Calculated properties

PET-MAD-S 1.6 (machine-learned potential) gives Sc4SSe5 [C2/m] a V/N of 23.7 Å^3/atom.